Relaxed structures from a DFT study of Ga on Si's site near the interface of Si3N4 on the polar faces of GaN

They can include metastable forms and reference structures, such as a clean host or a free molecule. Learned potentials proposed many of the starting structures, and made any amorphous part.

A periodic cell (Ga151H42N292Si99, charge +1), relaxed in HSE06:
584
Lattice="11.0371 11.4701 0 -11.9201 11.4701 0 -0.2932 -0.2245 23.9293" pbc="T T T"
H -4.24 10.3 0.02
H 7.215 10.299 0.044
N -1.762 12.701 0.443
N 9.724 12.704 0.45
N 0.03 6.629 0.537
N -0.41 18.102 0.544
N -2.294 4.407 0.684
N -2.738 15.875 0.689
N 0.765 3.568 0.833
N 2.167 8.856 0.836
N -0.94 9.634 0.785
N -7.172 11.091 0.774
N 4.296 11.095 0.794
N -4.927 13.436 0.819
N 6.553 13.437 0.819
N -8.079 14.185 0.838
N 3.395 14.189 0.839
N 0.318 15.037 0.836
N -5.789 16.452 0.765
N 5.691 16.454 0.76
N 1.726 20.332 0.838
N -1.381 21.108 0.794
N 3.057 5.776 0.886
N -3.172 7.358 0.925
N -6.213 8.081 0.896
N 5.266 8.081 0.907
N -10.232 11.905 0.862
N 1.242 11.902 0.858
N 2.615 17.251 0.884
N -3.616 18.829 0.939
N -4.062 10.402 1.006
N 7.414 10.405 1.026
Ga -1.343 7.838 1.347
Ga -2.248 10.969 1.312
Ga 9.231 10.975 1.319
Ga -3.181 13.969 1.251
Ga 8.299 13.972 1.252
Ga 0.406 1.685 1.362
Ga -0.526 4.875 1.413
Ga 4.753 6.263 1.418
Ga 1.78 7.029 1.365
Ga 0.84 10.181 1.388
Ga -5.389 11.74 1.448
Ga -0.041 13.15 1.356
Ga -6.229 14.644 1.41
Ga 5.249 14.648 1.404
Ga -0.969 16.346 1.414
Ga 4.314 17.734 1.411
Ga 1.341 18.505 1.366
Ga -1.785 19.312 1.353
Ga 0.4 21.656 1.394
Ga 2.584 4.083 1.467
Ga -3.632 5.563 1.454
Ga -7.559 9.341 1.491
Ga 3.914 9.339 1.498
Ga 6.084 11.746 1.457
Ga -8.542 12.373 1.454
Ga 2.929 12.378 1.455
Ga 2.14 15.557 1.462
Ga -4.076 17.032 1.459
Ga -4.478 8.614 1.559
Ga 6.999 8.615 1.573
N 0.358 1.744 3.341
N -2.678 2.506 3.271
N -0.509 4.831 3.336
N -1.372 7.842 3.31
N -2.26 10.934 3.293
N 9.221 10.94 3.301
N -0.089 13.21 3.333
N -3.123 13.974 3.27
N -0.952 16.304 3.336
N -1.813 19.318 3.318
N 2.571 4 3.411
N -3.601 5.549 3.376
N 4.816 6.316 3.391
N 1.691 7.087 3.353
N -7.567 9.366 3.412
N 3.908 9.363 3.417
N 0.813 10.119 3.362
N -5.387 11.664 3.402
N 6.09 11.668 3.409
N -8.442 12.419 3.407
N 3.032 12.419 3.404
N -6.267 14.732 3.373
N 5.213 14.734 3.365
N 2.129 15.472 3.403
N -4.045 17.02 3.383
N 4.378 17.789 3.382
N 1.251 18.564 3.353
N 0.374 21.596 3.368
N -4.474 8.611 3.463
N 7.003 8.613 3.477
Ga 0.804 3.511 3.999
Ga -2.265 4.268 3.979
Ga 3.024 5.805 3.978
Ga -0.052 6.598 4.015
Ga -3.126 7.332 4.014
Ga 2.119 8.858 4.019
Ga -0.95 9.642 3.97
Ga -4.022 10.424 4.003
Ga 7.457 10.433 4.005
Ga -10.236 11.924 3.985
Ga 1.24 11.918 3.975
Ga -1.83 12.702 3.982
Ga 9.653 12.71 3.991
Ga -4.909 13.465 3.951
Ga 6.573 13.471 3.951
Ga -8.018 14.204 4.03
Ga 3.462 14.204 4.019
Ga 0.364 14.976 3.984
Ga -2.708 15.736 3.974
Ga -5.818 16.499 4.02
Ga 5.663 16.501 4.015
Ga 2.587 17.277 3.968
Ga -0.49 18.073 4.01
Ga -3.567 18.805 4.017
Ga 1.683 20.335 4.019
Ga -1.388 21.12 3.974
Ga -6.247 8.083 4.054
Ga 5.225 8.083 4.058
Ga -7.133 11.157 4.056
Ga 4.341 11.158 4.052
N -2.259 4.272 5.932
N 3.025 5.802 5.95
N -0.954 9.639 5.931
N 1.247 11.918 5.949
N -1.829 12.685 5.946
N -4.915 13.454 5.929
N 6.57 13.46 5.924
N 0.374 14.973 5.939
N -2.704 15.741 5.93
N 2.587 17.273 5.935
N -1.387 21.117 5.938
N -1.38 1.223 5.957
N 0.814 3.509 5.958
N -5.36 5.031 5.956
N -0.064 6.577 5.964
N -3.135 7.338 5.956
N -6.25 8.094 5.989
N 5.223 8.093 5.995
N -9.345 8.877 5.97
N 2.128 8.867 5.968
N -4.026 10.409 5.957
N 7.458 10.419 5.96
N -7.135 11.158 6.001
N 4.342 11.156 5.995
N -10.229 11.927 5.965
N -8.016 14.212 5.984
N 3.466 14.207 5.968
N -5.802 16.501 5.966
N -0.502 18.052 5.96
N -3.575 18.815 5.965
Ga 0.384 1.732 6.625
Ga -2.713 2.491 6.581
Ga 2.579 4.023 6.602
Ga -0.498 4.784 6.593
Ga -3.592 5.547 6.561
Ga -6.69 6.296 6.591
Ga 4.784 6.296 6.596
Ga 1.712 7.078 6.592
Ga -1.376 7.87 6.598
Ga -4.473 8.618 6.573
Ga 6.998 8.633 6.558
Ga -7.579 9.369 6.609
Ga 3.888 9.371 6.604
Ga 0.804 10.143 6.606
Ga -10.665 10.152 6.617
Ga -2.264 10.903 6.602
Ga 9.222 10.914 6.602
Ga -5.359 11.674 6.593
Ga 6.115 11.686 6.583
Ga -8.471 12.435 6.621
Ga 3.003 12.433 6.609
Ga -0.062 13.191 6.599
Ga -3.157 13.953 6.568
Ga -6.244 14.711 6.589
Ga 5.234 14.713 6.582
Ga 2.145 15.49 6.578
Ga -0.931 16.25 6.561
Ga -4.033 17.019 6.553
Ga 1.284 18.553 6.576
Ga -1.81 19.348 6.587
N -2.715 2.488 8.535
N -0.483 4.781 8.547
N -3.595 5.553 8.499
N -6.686 6.284 8.539
N 1.721 7.077 8.539
N -1.37 7.891 8.549
N -4.481 8.618 8.519
N 6.985 8.645 8.508
N 3.883 9.356 8.549
N 6.099 11.675 8.544
N -3.16 13.957 8.525
N -6.246 14.71 8.55
N 5.226 14.706 8.532
N 2.151 15.483 8.535
N -0.91 16.245 8.514
N -4.028 17.034 8.504
N 1.292 18.556 8.521
N 0.396 1.727 8.603
N 2.585 4.021 8.567
N 4.798 6.286 8.554
N -7.583 9.355 8.551
N -10.661 10.146 8.601
N 0.807 10.133 8.576
N -2.267 10.899 8.565
N 9.225 10.906 8.57
N -5.37 11.66 8.559
N -8.469 12.437 8.582
N 2.999 12.431 8.564
N -0.056 13.183 8.568
N -1.804 19.369 8.553
Ga -2.272 4.29 9.132
Ga -0.054 6.59 9.139
Ga -3.145 7.34 9.119
Ga -6.242 8.074 9.136
Ga 5.222 8.087 9.119
Ga -2.691 15.752 9.078
Ga -5.783 16.485 9.15
Ga -0.472 18.051 9.084
Ga -3.598 18.845 9.06
Ga -1.386 1.229 9.197
Ga 0.841 3.514 9.246
Ga -5.349 5.01 9.154
Ga 3.021 5.801 9.207
Ga -9.337 8.855 9.213
Ga 2.121 8.852 9.21
Ga -4.037 10.386 9.183
Ga 7.441 10.426 9.154
Ga -7.156 11.137 9.173
Ga 4.315 11.145 9.163
Ga -1.83 12.685 9.175
Ga -4.925 13.441 9.178
Ga 6.551 13.457 9.18
Ga -8.018 14.222 9.217
Ga 3.462 14.211 9.209
Ga 0.418 14.957 9.193
Ga 2.583 17.258 9.186
Ga -0.938 9.665 9.275
Ga -10.207 11.914 9.284
Ga 1.259 11.896 9.256
Ga -1.37 21.149 9.273
N -3.138 7.355 11.033
N -2.671 15.795 11.014
N -0.474 18.067 11.009
N -3.611 18.9 10.996
N -1.401 1.227 11.138
N -2.276 4.317 11.055
N -5.339 4.974 11.101
N -0.055 6.618 11.059
N -6.235 8.035 11.074
N 5.236 8.06 11.074
N 7.425 10.442 11.12
N -7.197 11.087 11.113
N 4.277 11.092 11.103
N -1.858 12.704 11.121
N -4.92 13.429 11.15
N 6.55 13.442 11.142
N -5.724 16.467 11.133
N 2.567 17.254 11.138
N 0.853 3.528 11.248
N 3.044 5.815 11.164
N -9.331 8.825 11.177
N 2.128 8.823 11.172
N -4.054 10.38 11.157
N 1.253 11.868 11.223
N -8.005 14.236 11.178
N 3.458 14.206 11.16
N 0.427 14.956 11.181
N -0.941 9.723 11.311
N -10.191 11.889 11.271
N -1.373 21.168 11.381
Ga 6.965 8.662 11.607
Ga -0.885 16.286 11.569
Ga -3.962 17.111 11.572
Ga -1.819 19.308 11.592
Ga -2.705 2.544 11.715
Ga -0.519 4.851 11.657
Ga -3.608 5.598 11.717
Ga -6.675 6.236 11.705
Ga 4.837 6.267 11.711
Ga -1.396 7.874 11.732
Ga -4.479 8.564 11.704
Ga -7.54 9.271 11.745
Ga 3.899 9.295 11.717
Ga -5.439 11.617 11.713
Ga 6.014 11.672 11.701
Ga -3.141 14.023 11.666
Ga 1.67 7.043 11.821
Ga -2.356 10.988 11.846
Ga -0.078 13.159 11.816
Ga -6.233 14.687 11.781
Ga 5.219 14.682 11.795
Ga 1.252 18.512 11.786
Ga 0.361 1.712 11.857
Ga 2.628 4.065 11.935
Ga 9.121 11.007 11.882
Ga -8.414 12.435 11.852
Ga 3.014 12.418 11.86
Ga 2.183 15.494 11.916
Ga -10.531 10.101 12.017
Ga 0.903 10.092 11.998
H 0.228 1.498 13.394
H 3.108 12.478 13.422
H -0.238 13.032 13.366
N -3.218 17.52 13.428
N -2.068 18.639 13.419
N -5.824 11.478 13.544
H -8.11 12.624 13.451
N -3.021 14.46 13.527
N -2.545 2.869 13.564
N -0.702 5.156 13.581
N -3.406 5.724 13.633
N -6.491 6.074 13.603
N 5.203 6.167 13.618
N -1.503 7.777 13.624
N -4.505 8.235 13.588
N 6.814 8.75 13.61
N 5.709 11.485 13.561
N -0.903 16.475 13.553
N 1.372 7.098 13.742
N -7.427 8.662 13.739
N 0.938 18.619 13.719
N 3.011 4.367 13.808
N 3.967 8.698 13.751
N 5.11 14.585 13.841
N 2.474 15.734 13.807
N 8.482 11.316 13.933
N -2.911 11.496 13.93
N -6.32 14.639 13.86
H -0.265 15.773 13.938
H -0.031 4.498 14.004
N -9.917 9.805 13.966
N 1.499 9.786 13.961
Si -2.557 16.012 14.031
Si -2.347 4.501 14.075
Si -3.094 7.367 14.15
H -7.209 9.593 14.124
H 4.108 9.647 14.127
H -5.339 14.824 14.089
H 6.071 14.842 14.094
Si -5.993 7.575 14.191
Si 5.402 7.734 14.237
Si -0.25 6.791 14.261
Si 6.886 10.529 14.31
Si -0.562 18.081 14.289
Ga -3.629 19.211 14.278
Si 4.101 16.076 14.353
Si -7.305 16.169 14.37
H 0.5 2.635 14.465
Si 2.306 8.321 14.501
H 9.245 10.905 14.509
H -2.169 11.007 14.482
Si 1.946 19.812 14.489
Si -4.533 11.193 14.621
Si -6.358 12.801 14.566
H 0.064 14.024 14.575
Si 5.337 12.762 14.698
Si -3.11 13.2 14.703
Si 8.273 13.11 14.771
N 0.59 3.392 15.145
Si 2.205 3.937 15.264
Si -10.562 10.596 15.27
Si 0.866 10.589 15.258
N -4.688 12.865 15.266
N 0.143 14.785 15.251
Si 1.754 15.348 15.302
N -10.402 12.273 15.506
N 1.079 12.257 15.516
N 6.779 13.069 15.473
N -2.25 4.305 15.74
N -0.833 10.659 15.68
N -2.672 15.846 15.693
N -1.226 22.073 15.696
N -8.532 14.216 15.822
N -1.376 1.8 15.867
N -5.79 7.64 15.9
N 5.711 7.683 15.926
N -3.02 7.835 15.852
N -4.894 10.174 15.916
N 6.56 10.181 15.942
N -7.274 11.926 15.9
N 4.226 11.919 15.903
N -1.849 13.313 15.901
N 2.936 14.196 15.862
N -0.398 6.767 16.011
N -0.844 18.23 16.008
N -3.403 19.543 16.033
Si -0.854 3.424 16.149
N -7.196 16.32 16.098
N 4.246 16.288 16.088
N -8.679 8.033 16.17
N 2.8 8.042 16.175
Si -1.309 14.914 16.201
Si -0.114 0.781 16.272
H -2.395 5.101 16.342
Si -0.551 12.281 16.285
Si 2.594 12.631 16.277
Si -8.903 12.659 16.276
H -2.786 16.653 16.291
N 1.961 5.261 16.408
Si -4.444 8.582 16.428
N 1.494 16.715 16.406
Si 7.018 8.644 16.572
Si -1.681 7.567 16.894
Si -7.102 7.914 16.898
Si 4.368 7.947 16.924
N -10.15 10.048 16.907
N 1.258 10.006 16.891
Si -6.21 10.86 16.916
Si 5.279 10.898 16.924
Si -7.378 14.813 16.974
Si 4.098 14.798 16.998
Si -2.067 19.089 16.969
H -5.511 13.506 17.054
H 5.977 13.545 17.076
Si 3.452 5.403 17.216
Si 0.487 5.732 17.152
Si 2.998 16.852 17.206
Si 0.049 17.196 17.186
Si -0.391 10.2 17.298
Si -0.76 21.674 17.331
N -7.225 9.562 17.522
N 4.233 9.594 17.527
N -0.405 4.187 17.599
Si -8.951 9.16 17.614
Si 2.498 9.176 17.607
N -0.883 15.687 17.632
N -6.231 13.82 17.708
N 5.232 13.809 17.747
H -4.673 6.045 17.842
N -1.197 8.908 17.931
N -9.334 12.843 17.916
N 2.155 12.809 17.926
H -5.096 17.55 17.86
N -0.135 0.313 18.008
N -0.601 11.792 18.001
N -1.521 20.38 18.005
N -2.08 6.417 18.087
N 4.075 6.707 18.112
N -4.399 8.768 18.143
N -2.508 17.917 18.117
N 3.612 18.162 18.101
N 3.511 4.003 18.194
N 7.047 8.781 18.245
N -5.082 11.588 18.167
N 6.406 11.581 18.209
N 3.045 15.467 18.207
H -9.884 12.104 18.325
H 1.606 12.071 18.338
N 0.599 6.74 18.581
H 8.328 13.592 18.601
N 0.166 18.2 18.6
H -3.216 13.62 18.746
Si -3.553 5.98 18.795
Si -3.984 17.483 18.823
Si -4.116 10.358 18.871
Si 7.362 10.376 18.945
Si -9.237 14.205 18.937
Si 2.235 14.184 18.941
Si -1.419 3.88 19.036
N -1.833 2.198 19.11
Si -6.025 12.75 19.149
N -2.28 13.681 19.133
Si -1.87 15.36 19.079
Si 5.459 12.746 19.168
N -3.124 4.418 19.339
N -9.375 8.844 19.342
N 2.104 8.846 19.338
Si -1.109 0.686 19.425
Si -0.914 6.503 19.371
Si -1.563 12.154 19.427
N -3.566 15.911 19.35
Si -1.343 17.983 19.412
N -2.506 10.67 19.495
N 8.99 10.667 19.519
Si -1.377 9.29 19.635
Si -4.976 8.12 19.709
Si -1.788 20.775 19.687
Si 4.274 6.283 19.84
Si 6.493 8.13 19.794
Si 3.839 17.738 19.824
Si 1.596 7.263 19.932
Si 1.172 18.729 19.948
N 1.319 3.032 19.97
N -6.939 11.397 19.95
N 4.536 11.396 19.976
N 0.858 14.494 19.966
N -0.547 4.965 20.066
N -8.083 13.755 20.103
N 3.372 13.757 20.13
N -0.986 16.442 20.095
N -3.981 6.856 20.242
N -6.494 16.378 20.183
N 4.986 16.367 20.177
N 2.562 5.86 20.263
N -1.583 7.765 20.313
N -6.583 7.92 20.263
N 4.884 7.925 20.311
N -4.839 9.748 20.311
N 2.129 17.324 20.277
N -4.419 18.331 20.283
N -2.021 19.247 20.347
Si -4.365 4.035 20.44
N 6.639 9.762 20.377
N 5.956 13.943 20.383
N -5.516 13.955 20.357
Si -4.812 15.523 20.445
N -9.774 11.791 20.498
N 1.695 11.785 20.509
Si 1.125 4.656 20.609
N -0.033 9.888 20.582
Si -9.751 10.065 20.59
Si 1.713 10.06 20.583
Si 0.694 16.119 20.621
N -0.455 21.36 20.648
Si -6.69 9.735 20.799
Si 4.774 9.751 20.834
Si -8.141 12.2 20.796
Si 3.328 12.198 20.812
Si -7.02 14.833 20.758
Si 4.455 14.829 20.762
N -0.483 0.943 21.137
Si 1.139 1.603 21.051
H -0.392 10.699 21.098
N -0.932 12.402 21.14
Si 0.688 13.067 21.055
H -0.805 22.181 21.154
Si -2.788 7.366 21.464
N 0.693 7.358 21.544
H 0.144 8.215 21.492
Si -3.223 18.843 21.5
H -0.27 19.691 21.516
N 0.261 18.821 21.552
N -8.331 9.885 21.671
N 3.13 9.889 21.687
Si -4.212 10.087 21.909
Si 7.259 10.095 21.965
N -3.549 11.745 22.149
N -4.114 4.301 22.176
N 7.931 11.75 22.172
N -4.558 15.772 22.181
N 0.773 4.827 22.317
N -3.276 8.737 22.315
N 0.337 16.294 22.329
N -1.933 6.022 22.358
N 8.199 8.739 22.356
N -5.942 10.146 22.397
N 5.52 10.147 22.44
N -7.403 15.099 22.413
N 4.073 15.104 22.418
N -2.372 17.491 22.374
Si -1.667 1.259 22.512
N 1.679 2.3 22.538
N -1.355 3.031 22.528
H -4.353 12.286 22.482
H 7.129 12.305 22.488
N -7.842 12.407 22.471
N 3.625 12.408 22.487
Si -2.115 12.723 22.506
N 1.23 13.769 22.539
N -1.801 14.499 22.527
H -5.988 6.117 22.561
H 5.485 6.115 22.569
Si -0.169 6.231 22.64
Si -0.605 17.697 22.651
Si -2.508 4.394 22.838
Si -2.951 15.861 22.844
Si -6.136 16.188 22.944
Si 5.346 16.19 22.938
Si 0.382 3.351 23.041
Si -7.418 10.828 22.954
Si 4.04 10.832 22.977
Si -8.492 13.872 23.046
Si 2.982 13.878 23.048
Si -0.065 14.817 23.044
H 1.933 8.633 23.746
H -1.303 9.392 23.696
H 1.488 20.11 23.747
H -1.744 20.867 23.705
H -3.516 7.291 23.845
H -6.465 7.912 23.808
H 5.016 7.914 23.819
H -3.963 18.771 23.861
